Formula & Symmetry & Functional & Remark & ΔH$_{f}$ [eV atom⁻¹] \\
\hline
GaHf$_{4}$N$_{2}$Zn & P$\bar{6}$m2, hexagonal & HSE06 & doubtful: it includes the strain energy of another functional's geometry & -1.15 \\